crystal  system  theory  remark  ΔE_IS vs. DB⁰ + H2O(g) [eV]  final-state energy relative to the isolated neutral dangling bond and gas-phase H2O [eV]
Si dangling bond with two C back-bonds and one N back-bond near the nitridated SiO2/4H-SiC(11-20) interface  0.6 Å into the 4H-SiC from interface 1, total charge 0, reaction: Si• + H2O → Si-OH + H  HISS  one path at one site in one model; an end point may not be fully relaxed; not checked against measurements  0.20  0.22